Simulation summary

r2SCAN+rVV10 gives monoclinic W2Tl3Br9 in No. 8 a formation energy from the elements of -0.71 eV/atom.
DFT-PBEsol predicts that LiSc2SbO6 in Pmn21 has a formation energy from the elements of -2.69 eV/atom.
DFT-r2SCAN gives trigonal ZrLi2Sb2 in No. 164 a cell volume per atom of 23.1 Å3/atom.
DFT-r2SCAN predicts that monoclinic CuY2NaS4 in No. 12 has a formation energy from the elements of -1.84 eV/atom.
DFT-HSE06 predicts that cubic Ba2TlSbO6 in No. 225 has a calculated energy gap of 1.12 eV.
DFT-r2SCAN gives monoclinic LiPS3 in No. 12 a formation energy from the elements of -0.68 eV/atom.
DD-r2SCANH with spin-orbit coupling gives orthorhombic GaInS3 in No. 36 a minimum direct energy gap less the fundamental gap with the dielectric-dependent hybrid DD-r²SCANH of 0.14 eV.
r2SCAN+U+rVV10 predicts that orthorhombic MnLiCl4 in No. 43 has a volumetric mass density of 2.71 g/cc.
DFT-r2SCAN predicts that trigonal LaSbSiO6 in No. 149 has a magnetic moment of 0.00 Bohr magnetons per atom.
DFT-PBE predicts that rhombohedral NbFeLi2O6 in No. 146 has a largest atom-resolved magnetic moment of 1.99 Bohr magnetons, a spontaneous magnetization of 0.00 T and a magnetic energy difference ΔE = E_other − EFM (lowest-energy other order) of -6.6 meV per magnetic atom.
DFT-r2SCAN gives KIrHg3 in Pm-3m a cell volume per atom of 29.1 Å3/atom.
DFT-PBE predicts that orthorhombic PtYGe in No. 62 has a magnetic moment of 0.00 Bohr magnetons per atom.
DFT-r2SCAN predicts that orthorhombic PtSc2 in No. 62 has a formation energy from the elements of -1.05 eV/atom.
DFT-r2SCAN predicts that half-Heusler PtGdSb has a cell volume per atom of 24.3 Å3/atom.
r2SCAN+rVV10 gives chalcopyrite CuGaSe2 in I-42d an energy to release solid Se of 0.89 eV per Se atom and a first-stage gravimetric selenium release capacity of 32.5 %.
HSE06+D3 gives monoclinic MgSiO4H2 in No. 14 a calculated energy gap of 7.51 eV.
r2SCAN+D4 predicts that orthorhombic NbYSe2Br5 in No. 22 has a cell volume per atom of 31.6 Å3/atom.
DFT-r2SCAN gives orthorhombic FeY2Ge6 in No. 38 a cell volume per atom of 19.6 Å3/atom.
DFT-r2SCAN gives trigonal ThLaPN4 in No. 164 a formation energy from the elements of -1.43 eV/atom.
r2SCAN+U predicts that monoclinic ReMnCl6 in No. 5 has a largest atom-resolved magnetic moment of 4.48 Bohr magnetons, a spontaneous magnetization of 0.00 T and a magnetic energy difference ΔE = E_other − EFM (lowest-energy other order) of -11 meV per magnetic atom.
DFT-PBEsol predicts that triclinic TaLuO4 in No. 2 has a magnetic moment of 0.00 Bohr magnetons per atom.
r2SCAN+U gives orthorhombic V3O5 in No. 36 a calculated direct band gap of 0.52 eV. In the lab, V3O5 (semiconducting low-temperature phase, P2/c) shows an optical gap of 0.62 eV (single crystal, 296 K, direct-transition plot, approximate, reflectance).
r2SCAN+U gives HgCoF5 in C2/c a volumetric mass density of 5.95 g/cc and a decomposition energy ΔEd (compound minus competing phases) of 14 meV atom⁻¹.
r2SCAN+rVV10 gives Mn5Sb3O16 in P-1 a volumetric mass density of 5.88 g/cc, a decomposition energy ΔEd (compound minus competing phases) of 26 meV atom⁻¹, a cohesive energy per atom of 4.85 eV/atom and a Fermi-level density of states of 0.16 per eV per atom.
DFT-PBE predicts that orthorhombic Na3BO3 in No. 63 has a formation energy from the elements of -1.92 eV/atom.
r2SCAN+U gives MnGaO3 in Cc a magnetic moment of 0.80 Bohr magnetons per atom.
DFT-r2SCAN predicts that monoclinic WSr2O5 in No. 12 has a cell volume per atom of 13.5 Å3/atom.
DFT-r2SCAN gives orthorhombic Cu4K5O9 in No. 71 a formation energy from the elements of -1.08 eV/atom.
r2SCAN+U+rVV10 predicts that monoclinic PdFeOCl3 in No. 11 has a largest atom-resolved magnetic moment of 3.88 Bohr magnetons, a spontaneous magnetization of 0.00 T and a magnetic energy difference ΔE = E_other − EFM (lowest-energy other order) of -116 meV per magnetic atom.
DFT-r2SCAN predicts that monoclinic ScLi3Cl6 in No. 12 has a cell volume per atom of 20.7 Å3/atom.
DFT-HSE06 predicts that cubic CdRbF3 in No. 221 has a calculated direct band gap of 7.11 eV.
DFT-r2SCAN predicts that tetragonal CsFeC2O6 in No. 122 has a formation energy from the elements of -1.61 eV/atom.